r2SCAN on r2SCAN+rVV10 geometries gives a C atom (bonded to 3 H and N; C-N 1.45 Å; one of 3 alike) of intact adsorbed Zr(NEtMe)4 on bare β-Si3N4(0001) (coverage 0.67 per nm²) (remark: the surface is metastable, as it has a lower form; partly dissociated, with a bond stretched by over 18%) a Bader charge of C (ground state) of 0.41 e, a Bader charge of C (with the core hole, counting its charge) of -0.76 e, an adsorbate's gain of Bader electrons with the core hole (which overstates the charge transfer) of 0.23 and a range of the initial-state C 1s shifts over the like atoms (highest less lowest) of 0.07 eV.
r2SCAN on r2SCAN+rVV10 geometries gives a C atom (in C10H14CuO4; bonded to O and 2 C; one of 4 alike) of the adsorbed product of the step Cu(acac)2 → Cu(acac)* + acac* on pristine Cu(111) (surface concentration Γ = 1.14 nm⁻²) (remark: the product may have lower forms) a Bader charge of C (ground state) of 0.82 e, a Bader charge of C (with the core hole, counting its charge) of -0.34 e, an adsorbate's gain of Bader electrons with the core hole (which overstates the charge transfer) of 0.88 and a range of the initial-state C 1s shifts over the like atoms (highest less lowest) of 0.09 eV.
r2SCAN on r2SCAN+rVV10 geometries predicts that a C atom (in C5HF6O2; bonded to H and 2 C) of reacted hexafluoroacetylacetone (enol) (split into C5HF6O2 (on Hf) and H (on O)) on hydroxylated monoclinic HfO2(-111), with 2.3 terminal OH, 2.3 bridging OH and 2.3 H2O per nm² (coverage 0.76 per nm²) (remark: other products may be lower) has a Bader charge of C (ground state) of 0.06 e, a Bader charge of C (with the core hole, counting its charge) of -1.22 e and an adsorbate's gain of Bader electrons with the core hole (which overstates the charge transfer) of 0.13.
r2SCAN on r2SCAN+rVV10 geometries gives a C atom (bonded to N and 3 C; one of 2 alike) of intact adsorbed Mo(NtBu)2(NMe2)2 on amorphous SiO2 with 4.1 F per nm² (coverage 0.69 per nm²) (remark: one small patch, and a learned potential made the glass; the surface is metastable, as it has a lower form) a Bader charge of C (ground state) of 0.45 e, a Bader charge of C (with the core hole, counting its charge) of -0.67 e, an adsorbate's gain of Bader electrons with the core hole (which overstates the charge transfer) of 0.05 and a range of the initial-state C 1s shifts over the like atoms (highest less lowest) of 0.13 eV.